Calculated properties

formula	symmetry	case	method	remark	substitution energy E_sub [eV]
ScSe	P-6m2	Br substituting for Se, 1 in 18	HSE06	-	1.13
Cu4La2MgSi3	C222	Al_Si (5-fold site), 1 out of 9	PET-OMAD-S (machine-learned potential)	-	0.79
C5Si4Ta	P3m1	Ga_Ta, 1 out of 4	HSE06	-	-0.34
zinc-blende CdSe	F-43m	Ru substituting for Cd, 1 in 16	r²SCAN+D3(BJ)-ATM	doubtful: it includes the strain energy of another functional's geometry	3.27